DFT-r2SCAN run on monoclinic Bi(IO3)2Br (C2) finished: CBM effective mass = 0.99 m_0
r2SCAN+rVV10 run on HgZn2F6 (P-31m) finished: CBM effective mass = 0.45 m_0
r2SCAN+rVV10 run on orthorhombic CsInSiO4 (Imm2) finished: CBM effective mass = 0.49 m_0
r2SCAN+rVV10 run on NaYCdF6 (P3) finished: CBM effective mass = 0.59 m_0
r2SCAN+rVV10 run on SnCl2F2 (I4/mmm) finished: CBM effective mass = 0.69 m_0
DFT-r2SCAN run on rhombohedral cesium hexafluoroiodate(V) (R-3) finished: CBM effective mass = 4.03 m_0
r2SCAN+rVV10 run on MgSnO3 (R3c) finished: CBM effective mass = 0.33 m_0
r2SCAN+D4 run on LuBiO2Cl2 (P21/m) finished: CBM effective mass = 1.21 m_0
r2SCAN+rVV10 run on rhombohedral thallium hexafluoroantimonate (R-3) finished: CBM effective mass = 1.05 m_0
r2SCAN+rVV10 run on rhombohedral ordered In0.5Al0.5F3 (R-3) finished: CBM effective mass = 0.61 m_0
DFT-r2SCAN run on rhombohedral TlSnF3 (R3c) finished: CBM effective mass = 0.95 m_0
r2SCAN+rVV10 run on LuInF6 (R-3) finished: CBM effective mass = 0.59 m_0
r2SCAN+rVV10 run on orthorhombic gallium oxychloride (Pmmn) finished: CBM effective mass = 0.37 m_0
r2SCAN+rVV10 run on rhombohedral CaHgO2 (R-3m) finished: CBM effective mass = 0.65 m_0
r2SCAN+rVV10 run on cubic PZO (Pm-3m) finished: CBM effective mass = 0.30 m_0
r2SCAN+rVV10 run on tetragonal PbThSi2O8 (I-4m2) finished: CBM effective mass = 0.39 m_0
DFT-r2SCAN run on rhombohedral InSnF3 (R-3) finished: CBM effective mass = 0.95 m_0
r2SCAN+rVV10 run on rhombohedral TlScF6 (R-3) finished: CBM effective mass = 0.91 m_0
DFT-r2SCAN run on trigonal Pb2Cd(BO3)2 (P-3) finished: CBM effective mass = 1.48 m_0
DFT-r2SCAN run on orthorhombic indium oxychloride (Pmmn) finished: CBM effective mass = 0.37 m_0
r2SCAN+rVV10 run on trigonal cadmium metaarsenate (P-31m) finished: CBM effective mass = 0.29 m_0
r2SCAN+rVV10 run on tetragonal HgThV2O8 (I-4m2) finished: CBM effective mass = 1.56 m_0
DFT-r2SCAN run on TlBiF8 (Cmmm) finished: CBM effective mass = 1.32 m_0
r2SCAN+rVV10 run on HgTi(AsO4)2 (C2/m) finished: CBM effective mass = 1.84 m_0
r2SCAN+rVV10 run on rhombohedral aluminum antimonate (R32) finished: CBM effective mass = 0.72 m_0
DFT-r2SCAN run on monoclinic lead(II) phosphate (C2/c) finished: CBM effective mass = 0.91 m_0
DFT-r2SCAN run on Cd(BF4)I (C2) finished: CBM effective mass = 0.54 m_0
r2SCAN+rVV10 run on orthorhombic PbCuAsS3 (Pmn21) finished: CBM effective mass = 0.50 m_0
r2SCAN+rVV10 run on rhombohedral BaAl2O(BO3)2 (R32) finished: CBM effective mass = 0.55 m_0
r2SCAN+rVV10 run on hexagonal YInF6 (P-6) finished: CBM effective mass = 0.65 m_0
r2SCAN+rVV10 run on RbBiF6 (R-3) finished: CBM effective mass = 1.20 m_0